First-principles data

HSE06 hybrid DFT gives CsH5P2O8 (P-1) (+3% biaxial strain in the (100) plane) a calculated minimum direct band gap of 7.594 eV.

HSE06 hybrid DFT predicts that ordered Ga0.4Al0.6P (Cm) has a calculated minimum direct band gap of 2.798 eV.

PBE0 gives Al6PAs5 (R3) (on the lattice of Ga6PAs5) a calculated minimum direct band gap of 3.323 eV and a median of the energy distribution of optical transitions of 5.920 eV.

SCAN gives AlInPAs (Pmm2) a calculated minimum direct band gap of 1.439 eV.

HSE06+D3(BJ) predicts that C10H12As2O4 (P-1) has a calculated minimum direct band gap of 4.989 eV.

HSE06+D3(BJ) predicts that C6H16ClIN2Zn (C2/c) (at 3 GPa) has a calculated minimum direct band gap of 6.079 eV.

In experiments on unstrained Bi2O3 (β, tetragonal, P-421c), the band gap is 2.58 eV. SCAN predicts that tetragonal beta-bismuth(III) oxide (-1% biaxial strain in the (001) plane) has a calculated minimum direct band gap of 1.817 eV.

DFT (PBEsol) gives B3AlNP3 (Amm2) a calculated minimum direct band gap of 0.235 eV.